We ran RPBE//rev-vdW-DF2 on cyclo[CCH2CH2CHCHCH2CH2CH]_ad + O_ad → cyclo[CCCH2CH2CHCHCH2CH2]_ad + OH_ad on the (0001) surface of Ru (remark: not checked against measurements) and found that its reaction energy (each species adsorbed separately) is 0.12 eV.
When the reaction HCOOH* + Cl* → HCOO* + HCl* on Mo(110) precovered with 5.3 Cl per nm² (simulation cell of 1.12 nm² in the surface plane) is calculated with r2SCAN+rVV10//rev-vdW-DF2 (remark: not checked against measurements; the layer rearranges into a higher form than its reference, and a lower one may exist; an adsorbed state may be short-lived), the reaction energy (each species adsorbed separately) is 0.68 eV.